DFT results

## monoclinic ZrO2 (P21/c), complex formed by a N-for-O substitution and H in an interstitial position (N_O–H_i), charge -1, spin 1/2, on the O site with 3 Zr at a mean 2.09 Å, about C1 symmetry, nucleus: Zr with 7 O at 2.09 to 2.27 Å, 3.3 Å from the atom with the most spin
DD-PBE0 on HSE06 geometries results
remark: hardly checked against measurements for such a metal; this charge is never the stable one; much of the isotropic part may be the PAW potential's error; the isotropic part is numerically unsure by about 3 MHz; the orbital term is left out, and may be large; the isotropic part lacks core polarization
⁹¹Zr isotropic hyperfine coupling constant: 34.0 MHz

## HfZrO4 (Pc), C on O's site next to a vacancy of O, polar orthorhombic phase, Hf and Zr in alternate (001) planes, charge +3, spin 1/2, on the O site with 1 Hf and 2 Zr at a mean 2.11 Å and the O site with 2 Hf and 1 Zr at a mean 2.11 Å, about C1 symmetry, nucleus: Zr with 7 O at 2.09 to 2.29 Å, 3.18 Å from the atom with the most spin
r²SCAN on HSE06 geometries results
remark: the isotropic part is numerically unsure by about 3 MHz; the isotropic part lacks core polarization; in a test radical the isotropic part was over 25% off the all-electron value
⁹¹Zr isotropic hyperfine coupling constant: -20.8 MHz